When Ag3 O5 Rb12 in P-3m1 is calculated with r²SCAN+rVV10, the magnetic moment is 0.0 μB/atom.
We ran DFT (r2SCAN) on Co1 Fe1 Hf2 in Fm-3m and found that its magnetic moment is 0.3 μB/atom.
We ran r²SCAN+D4 on Y3N2 in R-3m and found that its magnetic moment is 0.0 μB/atom.
When hafnium oxysulfide in P4/nmm is calculated with r²SCAN+rVV10, the magnetic moment is 0.0 μB/atom.